Simulation summary

HSE06 run on InCrBr2Cl (#123) finished: calculated band gap = 0.00 eV
HSE06 run on Th6OsCl15 (Im-3m) finished: calculated band gap in one spin channel = 1.73 eV
r2SCAN run on gadolinium oxytelluride (#139) finished: spacing between the uppermost valence band and the next one of like spin = 0.00 eV
r2SCAN run on MgRh2Sb (#123) finished: Rh 4d PDOS at E_F (states/eV/Rh atom) = 0.34, Sb 5s PDOS at E_F (states/eV/Sb atom) = 0.069, Sb 5p PDOS at E_F (states/eV/Sb atom) = 0.24
r2SCAN run on potassium dichromate (#15) finished: EFG V_zz (K) = -0.60 ×10²¹ V/m², η_Q(K) = 0.17, K quadrupolar coupling constant C_Q (absolute value) = 0.869 MHz, highest ν_NQR(K) = 0.437 MHz, EFG V_zz (Cr) = 3.30 ×10²¹ V/m², η_Q(Cr) = 0.28
r2SCAN run on lutetium carbodiimide (#155) finished: m_e* (DOS) = 7.6 m_0, effective conduction band density of states (300 K) = 5.2e+20 cm⁻³, E_CB2 − E_CB1 = 0.13 eV, effective hole mass = 1.1 m_0, m_h* (DOS) = 2.4 m_0, effective density of states in the valence band at 300 K = 9.6e+19 cm⁻³
r²SCAN+U run on Na2InCrF8 (#65) finished: average Bader charge of Na = 0.91 e, average Bader charge of In = 2.19 e, average Bader charge of Cr = 2.07 e, average Bader charge of F = -0.76 e
r2SCAN run on LaAu5 (#191) finished: absorption cross section per particle volume (C_abs/V) for a small sphere immersed in water, 400 to 700 nm = 26 μm²/μm³, absorption cross section per particle volume (C_abs/V) for a small sphere immersed in water, 700 to 1350 nm = 5.6 μm²/μm³